1. substitutional Cu at the Ni site of the Σ5 (210)[001] symmetric tilt grain boundary in CsCl-type NiAl, substituted for the most compressed Ni atom, one solute atom per 0.73 nm² of grain boundary: r²SCAN (remark: not checked against measurements) bulk-to-segregation-site energy difference for the solute, substitutional in bulk NiAl as reference (negative = exothermic segregation) -0.25 eV